| formula | system | theory | remark | result |
|---|---|---|---|---|
| the reaction TiCpN* → Ti(Cp)* + N* on N/Ti-terminated TiN(100) | - | rev-vdW-DF2 | this method puts whole depositions too far uphill | energy of reaction with all species adsorbed separately 2.70 eV |
| reaction AlH2(Cp)* → AlH2* + (Cp)* on Al-terminated γ-TiAl(110) | - | r2SCAN+rVV10//rev-vdW-DF2 | this method puts whole depositions too far uphill; a bond is so stretched that an adsorbate may be little more than its pieces; the slab's lower magnetic state isn't used | energy of reaction with all species adsorbed separately 0.57 eV |
| clean Cu(111) surface | reaction C2H3O2* → CH3* + CO2 at a full inhibitor layer of acetic acid (bound by AcOH → C2H3O2* + ½ H2; 6.7 per nm²), simulation cell cross-section 1.48 nm² | optB88-vdW//r2SCAN+rVV10 | r2SCAN+rVV10 missed its lab check on layers' densities and losses | reaction energy to the separated products 1.06 eV |
| the reaction H2* → 2 H* on Si-terminated CoSi2(111) | - | rev-vdW-DF2 | not checked against measurements | energy of reaction with all species adsorbed separately -0.66 eV |
| elementary step CH<sub>2</sub>CC* → CHCC* + H* at the Al/Rh-terminated (110) surface of RhAl | - | rev-vdW-DF2 | not checked against measurements | energy of reaction with all species adsorbed separately 0.36 eV |
| CHNH<sub>2</sub>(a) → CNH<sub>2</sub>(a) + H(a) on the Al-terminated (110) face of Al<sub>3</sub>Ti | - | optB88-vdW//rev-vdW-DF2 | not checked against measurements | energy of reaction with all species adsorbed separately 0.15 eV |
| the reaction CH2CO* → CH2* + CO* on Ni(111) | - | optB88-vdW//rev-vdW-DF2 | not checked against measurements | energy of reaction with all species adsorbed separately -0.85 eV |
| the reaction MoCp(CO)2* → Mo(CO)2* + (Cp)* on Mo(110) precovered with 11.4 O per nm² | 1.75 nm² cell | r2SCAN+rVV10//rev-vdW-DF2 | this method puts whole depositions too far uphill; the layer rearranges into a higher form than its reference, and a lower one may exist; the layer has a lower arrangement that the search missed | energy of reaction with all species adsorbed separately 1.80 eV |
| clean Ru(0001) surface | reaction TiCl4 → TiCl3* + Cl* at a full inhibitor layer of aniline (bound by aniline → C6H6N* + ½ H2; 1.9 per nm²), less one molecule per cell,, simulation cell cross-section 1.57 nm² | rev-vdW-DF2//r2SCAN+rVV10 | not checked against measurements; other bonds change too | reaction energy from the separated reactants to the adsorbed products -3.11 eV |
| reaction cyclo[C(CH3)(SiH3)CHCHCHCH]* → (MeCp)* + SiH3* on Sc/Si-terminated ScSi(010) (axes c < a < b) | - | optB88-vdW//rev-vdW-DF2 | not checked against measurements; the program warned about an electronic state | energy of reaction with all species adsorbed separately -1.25 eV |
| breakup of surface-bound CH<sub>3</sub>CH<sub>2</sub>CH<sub>2</sub>CH<sub>3</sub> into surface-bound CH<sub>3</sub>CH<sub>2</sub>CH<sub>2</sub>CH<sub>2</sub> and H fragments on (021)-oriented, Si-terminated C49 TiSi<sub>2</sub> (crystal axes chosen so that a < c < b) | - | RPBE//rev-vdW-DF2 | not checked against measurements | energy of reaction with all species adsorbed separately -0.01 eV |
| β-Si<sub>3</sub>N<sub>4</sub>(0001) with 6.0 OH/nm² and 6.0 NH/nm² | reaction EtOH → OEt* + H* (by O-H scission, opening one of the surface's Si-N bonds; EtOH = ethanol), simulation cell cross-section 1.50 nm² | r2SCAN+rVV10 | not checked against measurements; the slab has a lower form | reaction energy from the separated reactants to the adsorbed products 0.31 eV |
| amorphous SiCN:H with a hydrogen content of 39 at.% (simulation cell Si<sub>36</sub>N<sub>22</sub>C<sub>28</sub>H<sub>54</sub>) | reaction Si-H + H2O → Si-OH + H2 of one molecule with one Si-H bond, scission of one typical 1.49 Å bond, first shell of attacked Si: 1 H + 1 N + 2 C, of departing H: 1 Si | PBE0-D3(BJ) on r2SCAN+rVV10 geometries | the same calculation in r2SCAN+rVV10 missed its lab check on reaction energies; the glass is a bond-switching model | final-state energy relative to the free reactant molecule and pristine glass (by-product in the gas phase, negative if exoergic) -0.83 eV |
| elementary step *H<sub>2</sub>O → *OH + *H on tetragonal-phase MoSi<sub>2</sub>(110) with mixed Mo/Si termination | - | rev-vdW-DF2 | not checked against measurements | energy of reaction with all species adsorbed separately -0.37 eV |
| amorphous Al<sub>2</sub>O<sub>3</sub> surface bearing 7.2 OH groups per nm² | reaction [C4H9O3P]H* + Ru(EtCp)2 → [C4H9O3P]Ru(EtCp)* + EtCpH (Ru(EtCp)2 = bis(ethylcyclopentadienyl)ruthenium) at a full inhibitor layer of butylphosphonic acid (bound by BuPO3H2 + OH* → PC4H10O3* + H2O; 5.4 per nm²), simulation cell cross-section 1.11 nm² | optB88-vdW//r2SCAN+rVV10 | not checked against measurements; one patch of a glass that a learned potential made; the reference layer relaxed to a lower form; the slab has a lower form | reaction energy from the separated reactants to the adsorbed products 1.80 eV |
| elementary step CH<sub>3</sub>CNHCH<sub>3</sub>* → CH<sub>3</sub>CNHCH<sub>2</sub>* + H* at the Ni/Si-terminated (111) surface of NiSi | - | rev-vdW-DF2 | not checked against measurements | energy of reaction with all species adsorbed separately 0.07 eV |
| reaction Ta((CH3)3CN)(N(CH3)2)* → Ta((CH3)3CN)* + N(CH3)2* on Al-terminated Al3Ta(110) | - | RPBE//rev-vdW-DF2 | this method puts whole depositions too far uphill | energy of reaction with all species adsorbed separately 0.55 eV |
| AlN(0001), with NH2 on three in four of the top Al atoms and NH3 on the rest | reaction NH2* + aniline → NHPh* + NH3, 1.00 nm² cell | r2SCAN+rVV10 | not checked against measurements; the polar slab has an unscreened field | reaction energy from the separated reactants to the adsorbed products 0.01 eV |
| SiFN(CH<sub>3</sub>)<sub>2</sub>(a) → SiN(CH<sub>3</sub>)<sub>2</sub>(a) + F(a) on the Si-terminated (111) face of NiSi<sub>2</sub> | - | rev-vdW-DF2 | not checked against measurements | energy of reaction with all species adsorbed separately -0.15 eV |
| amorphous TiO<sub>2</sub> surface bearing 4.1 OH groups per nm² | reaction O-H* + HfCp(OMe)3 → O-Hf(OMe)3* + CpH (HfCp(OMe)3 = (cyclopentadienyl)trimethoxohafnium), simulation cell cross-section 1.46 nm² | rev-vdW-DF2//r2SCAN+rVV10 | not checked against measurements; one patch of a glass that a learned potential made | reaction energy from the separated reactants to the adsorbed products -1.45 eV; ΔE<sub>rxn</sub> (separated reactants → separated products) -1.14 eV; energy required to desorb the gaseous product 0.32 eV |
| decomposition of adsorbed CH<sub>3</sub>C(C)NC to adsorbed CH<sub>3</sub>CC and adsorbed CN on Al/Co-terminated CoAl(110) | - | rev-vdW-DF2 | not checked against measurements; the program warned about an electronic state | energy of reaction with all species adsorbed separately -0.17 eV |
| amorphous SiO2 with 4.1 OH per nm² | reaction O-H* + (O)2GaMe* → (O)3Ga* + CH4 (later ligand exchange; following O-H* + GaMe3 → O-GaMe2* + CH4 and then O-H* + O-GaMe2* → (O)2GaMe* + CH4; the grafted Ga is bonded to two O of the surface), 1.45 nm² cell | r2SCAN+rVV10 | not checked against measurements; may be largely strain; one patch of a glass that a learned potential made | reaction energy to the separated products 1.45 eV; surface reaction energy excluding product desorption 1.16 eV; energy of desorption of the gaseous product 0.28 eV |
| NH<sub>2</sub>(a) → NH(a) + H(a) on the Si-terminated (10-12) face of TaSi<sub>2</sub> | - | optB88-vdW//rev-vdW-DF2 | not checked against measurements; the surface itself rearranges | energy of reaction with all species adsorbed separately -0.32 eV |
| otherwise H-covered Si(110) | reaction F* + H* → HF(g) (recombinative desorption) at two bonded surface atoms (Ge-F and Ge-H), 1.25 nm² cell | RPBE//r2SCAN+rVV10 | not checked against measurements | reaction energy to the separated products 1.30 eV; surface reaction energy excluding product desorption 1.31 eV; energy of desorption of the gaseous product -0.02 eV |
| H-elimination step cyclo[C(CHCH)CCHCHCH]* → cyclo[C(CCH)CCHCHCH]* + H* on an Ir(211) slab | - | RPBE//rev-vdW-DF2 | not checked against measurements | energy of reaction with all species adsorbed separately -0.30 eV |
| amorphous HfO2 with 6.7 OH per nm² | reaction O-H* + Hf(NMe2)4 → O-Hf(NMe2)3* + HNMe2 (Hf(NMe2)4 = tetrakis(dimethylamido)hafnium) at a full inhibitor layer of butanethiol (bound by BuSH + OH* → C4H9S* + H2O; 3.3 per nm²), 1.19 nm² cell | ωB97M-V//r2SCAN+rVV10 | not checked against measurements; one patch of a glass that a learned potential made | reaction energy from the separated reactants to the adsorbed products -1.11 eV; ΔE<sub>rxn</sub> (separated reactants → separated products) -1.32 eV |
| pristine β-Ga<sub>2</sub>O<sub>3</sub>(010) | ligand transfer O* + MoF6 → O-MoF5* + F*, which hands F to a top Ga atom (originally bonded to 3 O), 1.37 nm^2 surface supercell | rev-vdW-DF2//r2SCAN+rVV10 | not checked against measurements; other bonds change too; the surface is metastable, as it has a lower form | energy change of reaction from isolated reactants to product, best site found -2.85 eV |
| reaction BH<sub>3</sub>* + Cl* → BH<sub>2</sub>* + HCl* on the Co(0001) surface | - | r2SCAN+rVV10//rev-vdW-DF2 | not checked against measurements | energy of reaction with all species adsorbed separately 2.26 eV |
| Pt(111) with a terrace Br density of 3.7 per nm² | etch step *PtBr + *Br → PtBr2(g) (the Pt is an adatom, and takes Br from the terrace), 1.07 nm^2 surface supercell | RPBE//r2SCAN+rVV10 | not checked against measurements; its electronic state is in doubt | ΔE<sub>rxn</sub> with the product adsorbed in its lowest-energy form found -0.44 eV |
| bare wurtzite ZnO(10-10) | reaction MoO2Cl* → MoO2* + Cl* (further dissociation; following MoO2Cl2 → MoO2Cl* + Cl*; the grafted Mo is bonded to two O of the surface), 1.34 nm² cell | HSE06-D3(BJ)//r2SCAN+rVV10 | not checked against measurements | net energy change on reaction, ΔE 0.10 eV; ΔE<sub>r</sub> to the product at the lowest-energy site found -0.65 eV |
| amorphous Ta<sub>3</sub>N<sub>5</sub> network | reaction Ta-N + H2O → Ta-OH + H-N of one molecule with one Ta-N bond, a single typical 2.17 Å bond between the attacked Ta (bound to 7 N) and the leaving N (bound to 3 Ta, angles to the bond 98° and 100°) | PBE0-D3(BJ) on r2SCAN+rVV10 geometries | the same calculation in r2SCAN+rVV10 missed its lab check on reaction energies; a learned potential made the glass; other bonds change too; the search is unsure in glasses with a metal; the molecule falls apart with no barrier; the attacked bond doesn't fully break | E(product) − E(empty glass) − E(free molecule) -1.11 eV |
| surface reaction Me-amd(ads) + H<sub>2</sub>O<sub>2</sub>(ads) → HMe-amd(ads) + OOH(ads) on Rh(111) | HMe-amd: N,N'-dimethylacetamidine, Me-amd: N,N'-dimethylacetamidinate | RPBE//rev-vdW-DF2 | not checked against measurements; a bond is so stretched that an adsorbate may be little more than its pieces | energy of reaction with all species adsorbed separately 0.26 eV |